Calculated properties

Co in P6₃/mmc, under a constant hydrostatic pressure of 4 GPa, in tension along [0001], other stresses relaxed, stress and strain counted from the hydrostatic state by RPBE → true tensile stress (at 1% tensile strain) 3.47 GPa, true tensile stress (at 2.5% tensile strain) 8.17 GPa, true tensile stress (at 5% tensile strain) 15.1 GPa, true tensile stress (at 7.5% tensile strain) 20.8 GPa, true tensile stress (at 10% tensile strain) 25.5 GPa
regular C-C bond site near the 4H-SiC/SiO₂ interface (polar (0001)/(000-1) faces, model 4), 1.1 Å into the 4H-SiC from interface 1, the Si face, (0001), of 4H-SiC against SiO2, total charge 0, reaction: C-C + H2S → C-SH + H-C by r2SCAN (remark: one path at one site in one model; an end point may not be fully relaxed; the path dips below its end; not checked against measurements) → reaction energy (final less initial state) 1.45 eV
m-HfO₂(001) on a-SiO₂, O vacancy (charge -2; 5.9 Å into the monoclinic HfO2 from the interface; nearest its centre are Hf at 1.8 Å, Hf at 1.9 Å and Hf at 2.0 Å) in a stack by PBEsol on HSE06 geometries (remark: atoms' shifts narrowly missed their lab check; one small model of the interface) → initial-state Hf 4f binding-energy shift caused by the defect (one atom 1.8 Å from the defect's centre) -0.73 eV, initial-state Hf 4f binding-energy shift caused by the defect (one atom 1.9 Å from the defect's centre) -0.40 eV, initial-state Hf 4f binding-energy shift caused by the defect (one atom 2.0 Å from the defect's centre) -0.84 eV, initial-state O 1s binding-energy shift caused by the defect (one atom 2.5 Å from the defect's centre) -0.22 eV, initial-state O 1s binding-energy shift caused by the defect (one atom 2.6 Å from the defect's centre) -0.14 eV, initial-state O 1s binding-energy shift caused by the defect (one atom 2.7 Å from the defect's centre) -0.20 eV
single Hf atom on freestanding 1H-phase WSe₂ monolayer with both Se atoms removed from each of two neighbouring columns, where it lands, in a periodic sheet of 77 atoms by HSE06+rVV10 on r2SCAN+rVV10 geometries → highest filled level relative to the vacuum (on the atom's side) -5.15 eV, lowest empty level relative to the vacuum (on the atom's side) -3.99 eV
layered hexagonal (held flat) GaN with In on 8.33% of the cation sites, clamped to the wurtzite phase's (0001) plane at 0% biaxial strain, one quasi-random Ga44In4N48 cell by HSE06 on r2SCAN+rVV10 geometries (remark: this method missed its lab check) → computed band gap (counting any defect levels) 3.07 eV
a-In-Ga-Zn-O (In:Ga:Zn = 1:1:4) containing an Cl_i defect, at a site where it rests at charge -1 as a chloride ion, with Cl bonded to Zn at 2.45 Å, Zn at 2.49 Å, Zn at 2.65 Å, Zn at 2.76 Å, Fermi level at the conduction band minimum, against ½Cl2 by DD-PBE0 (remark: a learned potential made the glass; not checked against measurements; one site in one model; includes a lasting rearrangement of the glass) → formation energy (charge -1) -1.33 eV
adsorbate-free hexagonal La₂O₃(0001), surface O atom (bonded to 3 La, and to Si of the adsorbate; 0.4 Å above the adsorbate-free surface's top heavy atom) beside reacted SiMe3Cl (split into C3H9Si (on O) and Cl (on La)), coverage 0.83 per nm² by r2SCAN ΔSCF on r2SCAN+rVV10 geometries (remark: its lab check passed, but had no case like this; the substrate's O line converged slowly; other products may be lower) → initial-state part of the O 1s shift (relative to the substrate's own line) 1.24 eV
ordered Ga0.875Al0.125As in F-43m, As-site Br, an ordered alloy, on the 16e site with 4 Ga neighbours at a mean 2.46 Å by r2SCAN with HSE06 band edges + a hydrogenic model with r2SCAN's band mass (remark: spin-orbit coupling matters here, and is left out) → transition level above valence band (+2/+1) 1.46 eV, transition level below conduction band (+2/+1) 0.03 eV, transition level above valence band (+1/0) 1.48 eV, transition level below conduction band (+1/0) 0.01 eV
AlN, B_Al-Ga_Al associate, charge 0, Cs symmetry, local vibrational mode: the only one, mainly a stretch of N-B, in a phonon gap by r2SCAN → share of the mode's kinetic energy (on the defect's B) 0.18, share of the mode's kinetic energy (on an N 1.66 Å from the defect's B) 0.15, share of the mode's kinetic energy (on an N 1.67 Å from the defect's B) 0.13, share of the mode's kinetic energy (on an N 1.69 Å from the defect's B) 0.02
Al(C₂H₅)₃ adsorbed on Al-terminated RuAl(100) with 3.1 Cp groups per nm² adsorbed beforehand, 1.61 nm² cell by r2SCAN+rVV10//rev-vdW-DF2 (remark: the same calculation in rev-vdW-DF2 missed its lab check on clean surfaces) → adsorption energy (negative if bound) -0.96 eV
clean (110)-oriented InAs surface, N atom (in H3N2; bonded to H and N, and to In of the surface) of the adsorbed product of the step N2H4 → NHNH2* + H* (N2H4 dissociates at a bond to H), coverage 0.64 per nm² by r2SCAN ΔSCF on r2SCAN+rVV10 geometries (remark: its lab check passed, but had no case like this; the product may have lower forms) → core-level N 1s binding energy (from the vacuum level of the adsorbate-free surface, calibrated to one measured line) 402.51 eV
TiN in Fm3̄m, freestanding NW (wire axis ∥ [110], D = 1.58 nm), 62 atoms per repeat, as Ti31N31 by PBEsol on rescaled r2SCAN geometries (remark: this method missed its lab check on elements' work functions) → work function 4.10 eV